First-principles data

formula	system	functional	remark	rise in G at 25 °C evaluated between the same two points as the ωB97M-V barrier [kJ/mol]
OH⁻-induced B–O cleavage of the anionic cluster [BF₃-OSiH₃]⁻ (a borosilicate glass model) in water	direct reaction in 1 M etchant without forming an adduct, 3 extra explicit solvent waters	B3LYP-D4/C-PCM	this method missed its lab check; continuum solvation is poor at so high a charge	198.6
Ge–Si bond oxidation in GeH(SiH₃)(OH)-SiH₃ (SiGe cluster model) by aqueous H₂SO₅	3 extra waters included explicitly, relative to the preassociated etchant at 1 M, single-step oxidation path	B3LYP-D4/C-PCM	this method missed its lab check; ωB97M-V's barriers for Ge and SiGe are far above those from measured etch rates	66.3
aqueous cleavage of the Si-C bond of SiF₃-CH₂NH₂ (a cluster model of a low-k film, as made or after a plasma) by OH⁻	with 3 extra explicit water molecules and 1 M etchant, via an associative route	B3LYP-D4/C-PCM	this method missed its lab check	130.4
Si–Si bond scission by OH⁻ in water for the silicon model cluster Si(OH)₃–SiH(SiH₃)₂	with 3 extra explicit water molecules and 1 M etchant, via an associative route	B3LYP-D4/C-PCM	this method missed its lab check	65.7
aqueous cleavage of the Si-C bond of SiF₃-CH₂Cl (a cluster model of a low-k film, as made or after a plasma) by HF₂⁻	with 3 extra explicit water molecules and 1 M etchant, via an associative route	B3LYP-D4/C-PCM	this method missed its lab check	102.5
Si-N bond breaking in silicon nitride (modeled by the cluster Si(NH₂)F₂-NHSiH₃) by an aqueous etchant of HF plus H₃PO₄	1 M pre-complexed etchant, +3 explicit H2O, associative route	B3LYP-D4/C-PCM	this method missed its lab check; probably overstates the barrier, as another protonated group would leave first; ωB97M-V's Si-N barriers are far below those from measured etch rates	87.7
aqueous cleavage of the Si-O bond of Si(OH)3-OAs(OH)2 (a cluster model of arsenic-doped oxide) by F⁻ with NH4⁺	1 M pre-complexed etchant, +3 explicit H2O, associative route	B3LYP-D4/C-PCM	this method missed its lab check	47.9
reaction of the OH⁻ anion with Zr(OH)₃–OZr(OH)₃ (model compound for ZrO₂) that cleaves the Zr–O linkage in water	+1 explicit H2O, [etchant] = 1 M, hydrolytic route	B3LYP-D4/C-PCM	this method missed its lab check; the metal has fewer neighbors than in many solids, so may react far more easily than its film; the metal may hold too few waters; with so few waters the barrier may be far off; ωB97M-V's barriers on metals are below measured ones; forms with a further bridge, which can be much lower, were left out	54.7
splitting of the silicon–chlorine bond of Si(SiH₃)₃–Cl (a cluster mimicking silicon etched with a halogen) by OH⁻ in water	direct reaction in 1 M etchant without forming an adduct, 2 extra explicit solvent waters	B3LYP-D4/C-PCM	this method missed its lab check; rough, as its top isn't a saddle	36.3
oxidation of the Si-Si bond in the silicon cluster model Si(SiH₃)(OH)₂-SiH₃ by H₂O₂ in aqueous solution	with 6 extra water molecules treated explicitly, 1 mol L⁻¹ etchant, oxidation via a multistep mechanism	B3LYP-D4/C-PCM	this method missed its lab check	79.8
reaction of the HF₂⁻ anion with ScCl₂(H₂O)–OSc(OH)₂(H₂O) (model compound for Sc₂O₃) that cleaves the Sc–O linkage in water	3 extra explicit H2O, [etchant] = 1 M, incoming ligand coordinates to the metal first	B3LYP-D4/C-PCM	this method missed its lab check; the metal has fewer neighbors than in many solids, so may react far more easily than its film; the metal may hold too few waters; ωB97M-V's barriers on metals are below measured ones; forms with a further bridge, which can be much lower, were left out	48.1
cleavage of W-O in WO₂(OH)-OWO₂OH by HOOC-COOH in water, WO₂(OH)-OWO₂OH being a cluster model of WO₃	3 extra explicit H2O, [etchant] = 1 M, incoming ligand coordinates to the metal first	B3LYP-D4/C-PCM	this method missed its lab check; the metal has fewer neighbors than in many solids, so may react far more easily than its film; the metal may hold too few waters; ωB97M-V's barriers on metals are below measured ones; forms with a further bridge, which can be much lower, were left out	43.3
the aqueous cleavage of the B-O bond of B(OH)2-OSi(OH)3 (a cluster model of borosilicate glass) by HF	1 further explicit water, etchant at 1 mol/L, associative path	B3LYP-D4/C-PCM	this method missed its lab check	69.4
cleavage of the Sn-O bond of a Sn(OH)₃-OIn(OH)₂(H₂O) model cluster (oxide of In, Ga, Zn or Sn, e.g. IGZO, ITO) by HCl in water	3 additional explicit water molecules, 1 M preassociated etchant, incoming ligand binds to the metal first	B3LYP-D4/C-PCM	this method missed its lab check; the metal has fewer neighbors than in many solids, so may react far more easily than its film; the metal may hold too few waters; ωB97M-V's barriers on metals are below measured ones; forms with a further bridge, which can be much lower, were left out	47.4
F⁻ attack on the Si-N bond of SiF₂-NH in the SiF₂NH(SiH₂NH)₃ ring, a silicon nitride cluster model, in water	with 3 extra explicit water molecules and 1 M etchant, via an associative route	B3LYP-D4/C-PCM	this method missed its lab check; ωB97M-V's Si-N barriers are far below those from measured etch rates	62.4
reaction of F⁻ with SiH₃-SiH₃ in water breaking the Si-Si bond (cluster model of Si)	without additional explicit water molecules, etchant 1 mol L⁻¹, associative route	B3LYP-D4/C-PCM	this method missed its lab check; rough, as its top isn't a saddle; with so few waters the barrier may be far off	37.9